With PBEsol, we obtain for Na<sub>2</sub>Rb<sub>2</sub>STe (space group P4mm) an elastic constant C<sub>33</sub> of 32.00 GPa, an elastic constant C<sub>44</sub> of 9.50 GPa, an isotropic Poisson ratio (VRH) of 0.273, a v<sub>L</sub> (polycrystal) of 3.235 km/s, a transverse acoustic velocity v<sub>T</sub> in polycrystalline form of 1.807 km/s and an elastic-constant Debye temperature T<sub>D</sub> of 189.1 K.